Q: What does RPBE give for fcc Cu Σ3(112)[1-10] symmetrical tilt grain boundary with Al solute (solute concentration at the boundary of 1 atom/0.63 nm²) (remark: the same calculation in r2SCAN missed its lab check)?
A: The segregation energy at the most stable site, relative to a substitutional site in bulk Cu (negative = favorable segregation) is -0.05 eV.

Task: estimate the r2SCAN meta-GGA result for Zr at the Cu/TaN coincidence phase boundary, (111) plane of Cu against the Ta-terminated (0001) plane of WC-type TaN (one solute atom per 0.66 nm², with TaN strained -0.6% and -0.6% to fit a 4:3 surface-cell match at 30° rotation) (remark: not checked against measurements; an idealized interface, with no sites tried inside the TaN).
Answer: segregation energy at the most stable site, relative to a substitutional site in bulk Cu (negative = favorable segregation) -0.26 eV

Q: What does r2SCAN meta-GGA give for Si segregant at the coincidence interface between Cu(111) and β-Si3N4(0001) (one solute atom per 0.50 nm², with Si3N4 strained -0.3% and -0.3% to fit a 9:1 surface-cell match at 0° rotation) (remark: not checked against measurements; an idealized interface, with no sites tried inside the Si3N4)?
A: The segregation energy at the most stable site, relative to a substitutional site in bulk Cu (negative = favorable segregation) is -0.28 eV.

Task: estimate the r2SCAN meta-GGA result for Co at the coincidence interface of Cu(111) with Ti-terminated TiN(111) (one solute atom per 0.66 nm², matched at 4:3 surface cells, rotated by 30°, TiN strained by -2.4% and -2.4%) (remark: not checked against measurements; an idealized interface, with no sites tried inside the TiN).
Answer: segregation energy at the most stable site, relative to a substitutional site in bulk Cu (negative = favorable segregation) -0.21 eV